{"formula": "ordered MgIn4.5Ga0.5", "sg": "P4/mmm", "case": "neutral magnesium self-interstitial (Mg_i), relative to the pure elements, supercell of 24 atoms", "xc": "r2SCAN", "defect formation energy [eV]": -0.3}
{"formula": "LaAuCuGa2", "sg": "Cmme", "case": "Zn substituting for Au, 1 in 6", "xc": "r²SCAN+rVV10", "ΔE_sub [eV]": 0.2}
{"formula": "Na3AlAs2", "sg": "Ibam", "case": "Se substituting for As, 1 in 16", "xc": "PBEsol", "remark": "doubtful", "net spin magnetisation per cell [μB]": 0.249, "max. atomic spin moment m_s [μB]": 0.015}
{"formula": "ScTi2Sb", "sg": "Cmcm", "case": "(010) surface, 9.8 Å thick film", "xc": "r2SCAN", "surface formation energy [J/m2]": 1.0}
{"formula": "Rb2CdO2", "sg": "Pbcn", "case": "(010) surface, 9.5 Å film", "xc": "PBEsol", "surface formation energy [J/m2]": 0.5}
{"formula": "CsK2Br3", "sg": "Immm", "case": "(010) surface, 10.3 Å film", "xc": "TASK", "ionization energy [eV]": 6.1}
{"formula": "ReSTe", "sg": "P-1", "case": "atomically thin sheet, 2 monolayers", "xc": "HSE06+D3", "ionization energy [eV]": 5.4}
{"formula": "Mg2PdNi", "sg": "P4/mmm", "case": "magnesium-site tin (Sn_Mg), 1 out of 16", "xc": "HSE06", "electronic DOS in a window of about ±0.4 eV centered on the Fermi energy [states/eV per atom]": 0.276}
{"formula": "La3SeO3", "sg": "R-3", "case": "neutral vacancy on the selenium sublattice (V_Se), 28 atoms/cell", "xc": "r2SCAN", "avg. 1NN radial relaxation around the defect (+ outward, − inward) [angstrom]": -0.029, "maximum host-atom displacement [angstrom]": 0.035}
{"formula": "TaVCrC2", "sg": "R3m", "case": "(11-20) surface, 5.9 Å thick film", "xc": "HSE06", "remark": "doubtful", "WF [eV]": 3.8}
{"formula": "TaMn2B4", "sg": "Immm", "case": "(010) surface, 4.7 Å thick film", "xc": "vdW-DF2", "remark": "doubtful: it includes the strain energy of another functional's geometry", "surface formation energy [J/m2]": 2.8}
{"formula": "Ta2Mo5", "sg": "I4/mmm", "case": "(001) surface, 11.1 Å thick film", "xc": "PBEsol", "WF [eV]": 4.1}
{"formula": "Mg2ZrTi", "sg": "P4mm", "case": "(110) surface, 4.2 Å film", "xc": "r²SCAN+D3(BJ)", "electronic DOS in a window of about ±0.2 eV centered on the Fermi energy [states/eV per atom]": 1.132}
{"formula": "Ca2PdAu", "sg": "P4/mmm", "case": "neutral interstitial hydrogen (H_i), 32 atoms/cell", "xc": "HSE06", "electronic DOS in a window of about ±0.4 eV centered on the Fermi energy [states/eV per atom]": 0.389}
{"formula": "Zr2GaSeS3", "sg": "C2/m", "xc": "PET-OMat-S (machine-learned potential)", "B_0 [GPa]": 34}
{"formula": "NiBiAsO5", "sg": "P-1", "case": "neutral Ni-on-As antisite, 32-atom cell, from the pure elements", "xc": "r2SCAN", "defect formation energy [eV]": 4.3}